First-principles data

Crystal & Space group & System & Theory & Remark & Formation energy [eV] \\
\hline
LaPt2ZnSi & P4/nmm & neutral Pt-on-Si antisite, 30-atom cell, from the pure elements & DFT-PBEsol & - & 0.94 \\
RhAu2Zn3 & P4/mmm & neutral Zn-on-Au antisite, 24-atom cell, from the pure elements & DFT-PBEsol & - & 0.30 \\
FePtCu$_2$ & #99 & neutral platinum vacancy, pure-element reservoirs, 32-atom supercell & DFT-PBEsol & - & 2.16 \\
ZrN & #139 & neutral boron in an interstitial position, +1.6% biaxial (001) strain, 32-atom supercell, Zr-rich conditions & optB88-vdW & doubtful: it includes the strain energy of another functional's geometry & 3.99 \\
InAu$_2$Bi & #59 & neutral indium vacancy, pure-element reservoirs, 32-atom supercell & hybrid DFT (HSE06) & doubtful: it includes the strain energy of another functional's geometry & 1.54 \\
Ba$_3$Sc$_2$NbO$_9$ & #164 & neutral niobium-on-scandium antisite, pure-element reservoirs, 30-atom supercell & PET-OMAD-S (machine-learned potential) & - & -2.30 \\
SrZnBiH & P3m1 & neutral Sr vacancy, 36-atom cell, from the pure elements & PET-OMat-S (machine-learned potential) & - & 3.37 \\
Cs$_2$Li$_2$ZrSe$_4$ & #21 & neutral cesium vacancy, pure-element reservoirs, 36-atom supercell & DFT-PBEsol & - & 3.47 \\
MnPd$_{14}$Ga & #123 & neutral hydrogen in an interstitial position, pure-element reservoirs, 32-atom supercell & hybrid DFT (HSE06) & doubtful: it includes the strain energy of another functional's geometry & -0.19 \\
HfZrPtTe$_6$ & #156 & neutral zirconium vacancy, pure-element reservoirs, 36-atom supercell & PET-OMat-S (machine-learned potential) & doubtful: it includes the strain energy of another functional's geometry & 4.19 \\
CdIn$_2$GeO$_6$ & #146 & neutral neon in an interstitial position, pure-element reservoirs, 40-atom supercell & hybrid DFT (HSE06) & doubtful: it includes the strain energy of another functional's geometry & 2.46 \\
Ba$_2$SrPbSe$_4$ & #10 & neutral lead-on-selenium antisite (next to 3 Ba, 2 Pb and 1 Sr), pure-element reservoirs, 32-atom supercell & r2SCAN+rVV10 & - & 4.30 \\
Ta$_2$NbMoSe$_8$ & #187 & neutral molybdenum-on-tantalum antisite, pure-element reservoirs, 36-atom supercell & hybrid DFT (HSE06) & doubtful: it includes the strain energy of another functional's geometry & 0.69 \\
CaIr$_2$SiGe & #129 & neutral germanium-on-silicon antisite, pure-element reservoirs, 30-atom supercell & PET-OMAD-S (machine-learned potential) & - & 0.79 \\
Sc$_2$TiGa$_9$ & #123 & neutral gallium vacancy (site 2 of 4), pure-element reservoirs, 24-atom supercell & hybrid DFT (HSE06) & doubtful: it includes the strain energy of another functional's geometry & 0.64 \\
Zn$_3$SbI$_3$ & #6 & neutral iodine vacancy (site 3 of 3), pure-element reservoirs, 28-atom supercell & hybrid DFT (HSE06) & doubtful: it includes the strain energy of another functional's geometry & 3.70 \\
Mg$_3$Zr$_2$Ga$_3$ & #47 & neutral zirconium vacancy, pure-element reservoirs, 32-atom supercell & BLYP & doubtful: it includes the strain energy of another functional's geometry & 1.30 \\
Lu$_6$RuO$_{12}$ & #148 & neutral lithium in an interstitial position, pure-element reservoirs, 38-atom supercell & DFT-PBEsol & - & -2.35 \\
ordered Cd$_{0.875}$Hg$_{0.125}$S$_{0.875}$Se$_{0.125}$ & #8 & neutral cadmium self-interstitial, pure-element reservoirs, 32-atom supercell & DFT (LDA) & doubtful: it includes the strain energy of another functional's geometry & 0.72 \\
Y2AgAl8 & P4/mmm & neutral Y vacancy, 33-atom cell, from the pure elements & DFT-PBEsol & - & 2.40 \\
LaYRu$_2$Zn & #44 & neutral yttrium-on-zinc antisite, pure-element reservoirs, 30-atom supercell & MACE-MPA-0 (machine-learned potential) & - & 0.32 \\
SrMnNiGe2 & I-4m2 & neutral Sr interstitial, 25-atom cell, from the pure elements & DFT-PBEsol & - & 4.17 \\
Sr2NH & R-3m & neutral Sr vacancy, 28-atom cell, from the pure elements & hybrid DFT (HSE06) & - & 4.02 \\
InHS & #2 & neutral hydrogen vacancy, pure-element reservoirs, 24-atom supercell & MACE-MPA-0 (machine-learned potential) & doubtful: it includes the strain energy of another functional's geometry & 2.55 \\